Within r²SCAN+rVV10, tetragonal Hf0.5Zr0.5O2:Ce (P42/nmc, Ce at 6.25% of cations) (clamped to the polar phase's (111) plane at 0% biaxial strain, in its own lowest orientation, one quasi-random Hf15Zr15Ce2O64 cell) (remark: this method missed its lab check; functionals disagree widely) is found to have a mean strain-clamped static permittivity, electronic plus ionic of 60.8, an out-of-plane static dielectric constant (constant strain, fourfold axis ~55° from the surface normal) of 66.0, an ε_min^S (static, smallest principal value) of 19.0, an intermediate principal low-frequency dielectric constant at constant strain, ionic plus electronic of 71.2 and a largest principal static εr at constant strain of 92.2.
Within PBEsol at r²SCAN's lattice, S on Si's site next to interstitial F in diamond cubic Si [Fd-3m] (charge +1, C1 symmetry) is found to have a F–Si bond length at the defect (64-site supercell, single k-point) of 1.636 Å and a ⟨d(S–Si)⟩ (defect S, 3 neighbors, 64-site cell, 1 k-point) of 2.305 Å.
Within PBE0-D3(BJ)//ωB97X-D3(BJ), the ionizing collision of an electron with a free RhF2Cl molecule producing RhF2 + Cl⁺ + 2e (remark: not checked against measurements) is found to have a thermodynamic energy threshold E_thr at 0 K of 15.06 eV.
the gas-phase reaction Si(NMe2)3(OEt) → Si(NMe2)3(OH) + C2H4 was studied in ωB97M(2)//PBE0-D3(BJ) (remark: not checked against measurements), where its reaction enthalpy ΔHr at T = 298 K equals 60.9 kJ/mol.